## LiDyW2O8 [P2/c, no. 13]
HSE06 hybrid DFT results
ΔHf: -2.57 eV per atom

## AlTaO4 [C2/m]
HSE06 hybrid DFT results
calculated Eg^dir: 6.11 eV
calculated fundamental gap including spin–orbit effects: 5.78 eV

## hexagonal BaTiSe3
r2SCAN+rVV10 results
D_calc: 5.46 g cm⁻³
energy relative to the most stable decomposition products: 5 meV per atom
energy of cohesion: 4.82 eV per atom
DOS at the Fermi level: 0.22 per eV per atom

## Sc3IrZn2 [P-3m1, no. 164], (11-20) slab
r2SCAN meta-GGA results
work function φ: 3.86 eV

## Sc2Si [Pnma, no. 62]
PBEsol, at 300 K with vibrations results
PBEsol volume at room temperature including vibrational effects: 19.17 Å³ per atom

## TeSO5 [P-1]
r2SCAN with the gap of HSE06, with independent particles results
optical constant k of the film at 365 nm: 0.00
n_film(365 nm): 1.99

## NaNd5Se8 [I-4]
r2SCAN with independent particles and HSE06's gap results
spread of the absorption onset energy E_onset between polarisations: 0.12 eV
IPA optical dielectric constant: 8.05
photovoltaic efficiency limit for an absorber thickness of 500 nm: 11.4 %
α(589 nm): 0.00 per μm

## Pt5B2 [C2/c]
r2SCAN meta-GGA results
energy width of the hyperbolic regime: 0.00 eV
C* (CIE L*C*h): 8
L*: 77
a* (+ red, − green): 0.00
CIELAB b*: 8
minimum plasma frequency over polarization directions: 4.81 eV

## ThHg2 [P63/mmc]
optB86b-vdW results
ΔHf: -0.32 eV per atom

## RuBe4 [I4/m], (121) surface
r2SCAN meta-GGA results
surface energy: 2.19 J m⁻²

## BaZn2O3 [Cmc2_1, no. 36], (110) slab
r2SCAN meta-GGA results
surface energy: 0.74 J m⁻²

## Ca2Sn3O8 [C2/m]
DD-r2SCANH with spin-orbit coupling results
calculated band gap: 5.76 eV

## Ca4Ti3O10 [Pbca]
r2SCAN+rVV10 results
shear modulus μ: 90 GPa
E-modulus: 229 GPa

## RbGa3 [I-4m2]
HSE06 hybrid DFT results
calculated band gap: 0.56 eV

## Ca2Zn3Al6 [P-62m, no. 189]
r2SCAN meta-GGA results
D_calc: 3.37 g cm⁻³
energy relative to the most stable decomposition products: 25 meV per atom
energy of cohesion: 3.01 eV per atom
DOS at the Fermi level: 0.31 per eV per atom

## LaCuOS [P4/nmm, no. 129]
Boltzmann equation in r2SCAN results
mean relative phonon linewidth at room temperature (BTE, r2SCAN): 13.13 %